r2SCAN+rVV10 run on clean Si(111)-(2×2) adatom–rest-atom surface, surface Si atom (bonded to 3 Si; 1.1 Å below the adsorbate-free surface's top heavy atom) beside intact adsorbed acetic acid, 0.65 nm⁻² coverage (remark: the real surface's full reconstruction is left out; at best metastable, as a reacted form is lower; a bond of the surface opens) finished: minimum Si–Si bond length = 2.33 angstrom, Si-Si bond length (max) = 2.38 angstrom
harmonic transition-state theory on r2SCAN+rVV10//rev-vdW-DF2 run on reaction Ru(cod)(CO)3* → Ru(cod)(CO)2* + CO* on Ru(0001) precovered with 10.1 H per nm², 1.59 nm² cell, cod: 1,5-cyclooctadiene (remark: the same calculation in rev-vdW-DF2 missed its lab check on clean surfaces' barriers; the search may have missed a lower arrangement of the layer; may be too fast, as any rise to the separated fragments isn't counted) finished: log10 of the reactive sticking coefficient at 300 °C, neglecting site blocking by the layer = 0.0
r2SCAN+rVV10 run on W monomer on Zn(0001) (remark: this method missed its lab check on metal adatoms) finished: energy of adsorption from the free atom (negative for stable adsorption) = -3.088 eV
DLPNO-CCSD(T)/CBS//B3LYP-D4 plus ωB97M-V/SMD solvation run on oxidation of the Si–H bond in SiH3-H by ClO⁻ in water, 3 more waters included explicitly, 1 mol dm⁻³ etchant, oxidation proceeds stepwise (remark: this method missed its lab check) finished: relative Gibbs energy of the pre-reactive complex (25 °C, separated reactants as zero) = 39.3 kJ/mol, Gibbs free energy of the intermediate (adduct) relative to the separated reactants at 25 °C = 53.1 kJ/mol, Gibbs energy of the second transition state relative to the separated reactants, H–O forms, Si–H breaks and O–Cl breaks, 25 °C = 89.4 kJ/mol, Gibbs free energy of the product complex relative to the separated reactants at 25 °C = -381.7 kJ/mol
r2SCAN+rVV10 run on boron and gadolinium co-doped AlN, hexagonal BN-like polymorph with planarity enforced, 4.17% and 4.17% of cation sites respectively, zero stress, one Al44B2Gd2N48 special quasirandom structure (SQS) finished: average effective coordination number of Al = 4.4, d_mean(Al), bond length = 1.938 angstrom, average effective coordination number of B = 3.0, d_mean(B), bond length = 1.592 angstrom, average effective coordination number of Gd = 4.8, d_mean(Gd), bond length = 2.198 angstrom
r2SCAN meta-GGA run on cubic BAs, C_{As}-C_{As} complex, charge 0, Cs symmetry, local vibrational mode: the 10th highest of 12 found about its light atoms, in a phonon gap (remark: its lab check passed, but had no case like this; the structure may be metastable in r2SCAN; a nearby empty level may soften the modes too much; further local modes may be missing) finished: harmonic isotopic shift Δν of the doubly labelled ¹³C₂ defect relative to the ¹²C₂ defect = -7.2 1/cm
PBEsol ΔSCF on r2SCAN+rVV10 geometries run on bare monoclinic HfO2(001), F atom (bonded to C; F-C 1.36 Å; one of 3 alike) of intact adsorbed hexafluoroacetylacetone (enol), coverage 0.95 per nm² (remark: not checked against measurements; the surface is metastable, as it has a lower form; at best metastable, as a reacted form is lower; a bond of the surface opens) finished: core-level F 1s binding-energy shift (relative to F bonded to C in gaseous Hhfac, F-C 1.35 Å) = -1.09 eV
rev-vdW-DF2//r2SCAN+rVV10 run on β-ZrF4(100) slab, ligand transfer F* + AlCl(CH3)2 → CH3* + AlFCl(CH3), which hands CH3 to a top Zr atom (originally bonded to 6 F; already with 1 CH3 in place of as many F), in-plane supercell area: 1.54 nm2 (remark: r2SCAN+rVV10 missed its lab check on barriers; a barrierless path may exist; a higher saddle may lie on the way; a lower path may exist; the barrier may be largely the molecule's release from another site) finished: barrier height measured from the adsorbed state = 1.12 eV, transition-state energy relative to the separated reactants = -0.27 eV, barrier for the reverse step, starting from the adsorbed products = 0.17 eV